At the r2SCAN+rVV10 level, a surface O atom (bonded to Ti; accepting an H bond from N, accepting 2 H bonds from O; 0.2 Å below the adsorbate-free surface's top heavy atom) beside reacted HNMe2 (turned into C2H8N (with H from the slab, with no bond to the surface)) on hydroxylated anatase TiO2(001), with 4.7 terminal OH per nm² (coverage 0.78 per nm²) (remark: the real surface's full reconstruction is left out; other products may be lower) shows an O–Ti bond length of 1.72 Å, a shortest d(H···A) of the accepted O–H···A hydrogen bonds of 1.55 Å and a H-bond distance as acceptor, measured to the H on the donor N of 1.60 Å.